monoclinic MoTe3 (P21/c, monoclinic) / r2SCAN+rVV10 / mean electron effective mass: 0.97 m_e
Y3SeBr4Cl3 (P3m1) / r2SCAN+rVV10 / mean electron effective mass: 1.30 m_e